Computed values

formula & space group & case & method & remark & result \\
\hline
Pd2PtCu & P4/mmm & - & N12 & - & theoretical band gap 0.00 eV \\
tetragonal Ag₂MgSe₄Sn & I4̄2m, no. 121 & +1% biaxial strain in the (100) plane, other dimensions held & r2SCAN meta-GGA & without LO-TO splitting & highest zone-center phonon frequency 272 cm-1 \\
tetragonal Ir₂VZn & P4/mmm, no. 123 & - & GGA-PBEsol & - & elastic Debye temperature 362.2 K \\
monoclinic F₂InLuO₂ & Pc, no. 7 & - & GGA-PBEsol & - & transverse speed of sound in a polycrystal 2.457 km/s; elastic Debye temperature 349.9 K \\
monoclinic K₂SSe₃SnTh & Pm, no. 6 & - & r2SCAN meta-GGA & - & mean electronic relative permittivity 5.928; long-wavelength refractive index (mean over directions) 2.435 \\
Cd3ZnTe4 & Amm2 & -1.5% uniaxial strain along [100] & r2SCAN+rVV10+SOC & - & energy relative to the unstrained cell 1.023 meV/atom; uniaxial stress, positive in tension -0.666 GPa \\
monoclinic As₂Cr & C2/m, no. 12 & +3% uniaxial strain along [001] & GGA-PBEsol & - & density of states within about 0.2 eV of the Fermi level 0.387 states/eV per atom; energy relative to the unstrained cell 9.139 meV/atom; uniaxial stress, positive in tension 6.760 GPa \\
trigonal Al₃GaN₂P₂ & P3m1, no. 156 & - & HISS+SOC & - & theoretical band gap 0.52 eV \\
orthorhombic InK₃P₂ & Ibam, no. 72 & - & r2SCAN meta-GGA & - & volume 31.5 Å³/atom \\
tetragonal AuHfMnTi & P4mm, no. 99 & on the lattice of HfTiMnNi & PET-OMat-S (machine-learned potential) & - & lowest optical phonon at the zone centre (negative if imaginary) 113.4 cm⁻¹ \\
orthorhombic Ba₂O₅W & Pnma, no. 62 & +3.6% uniaxial strain along [100], other dimensions held & CHGNet 0.3.0+D3(BJ) (machine-learned potential) & - & energy relative to the unstrained cell 5.962 meV/atom; uniaxial stress, positive in tension 3.151 GPa \\
Nb2Mo3 & R-3m & - & r2SCAN meta-GGA & - & lattice constant a 4.525 Å; lattice constant c 13.96 Å; density 9.533 g/cm³; mean distance to the nearest neighbour 2.747 Å; shortest distance from Mo to its first shell of neighbours 2.737 Å; longest distance from Mo to its first shell of neighbours 2.812 Å \\